Computed values

| Compound | System | Method | Remark | Standard deviation of the initial-state In 1s core-level shift across atoms [eV] | Lowest initial-state In 1s BE shift relative to the site average [eV] | Most positive initial-state In 1s chemical shift from the average binding energy of these indium atoms [eV] |
|---|---|---|---|---|---|---|
| indium gallium oxide (amorphous, 2 In per 1 Ga) | 48 In atoms, defect-free, melt-quenched sample 8 | r2SCAN | not checked against measurements; a learned potential made the glass | 0.28 | -0.51 | 0.62 |